TaPtGa (F-43m), -1% uniaxial strain along [110]; DD-RSH-CAM; calculated electronic band gap: 1.03 eV
Pb3 Se1 Te2 (Immm, no. 71), -1% biaxial strain in the (001) plane; hybrid DFT (HSE06); calculated electronic band gap: 0.85 eV